First-principles data

According to HISS, Mg4Au2In (R-3m) has a density of states within about 0.2 eV of the Fermi level of 0.295 states/eV per atom.
At the DFT-r2SCAN level, the (11-20) face of BaCa2Mg2In2 (R-3m) (5.1 Å film) shows a mean distance to the nearest neighbour of 3.075 Å, a distance between the film's outermost nuclei of 3.304 Å and a shortest distance between two atoms of 2.862 Å.
At the DFT-r2SCAN level, Pb5SSe3Te (I4mm) shows a lattice constant a of 4.394 Å and a lattice constant c of 31.46 Å.
At the optB88-vdW level, the (1 0 0) face of RhPtNi2 (I-4m2) (3.6 Å film) (remark: doubtful: it includes the strain energy of another functional's geometry) shows a surface energy of 2.41 J/m2.